Computed values

HSE03 predicts that the (11-20) surface of ScZrSnC (P-6m2) (8.3 Å film) has a work function of 3.36 eV.

GGA-PBEsol predicts that Ba4MgSn (#123) has a volume of 45.0 Å³ per atom.